Computed values

Crystal	Symmetry	Method	Mean specific surface energy of the Wulff polyhedron [J m⁻²]	Wulff area fraction of the main facet family [%]	Flatness of the crystal's equilibrium form	Crystal elongation from the Wulff construction	Sphericity of the Wulff shape	Formation energy ΔE_f for a 5 nm crystallite [eV atom⁻¹]
AuCdIn	R-3m	DFT-r2SCAN	0.72	21	1.02	1	0.96	-0.137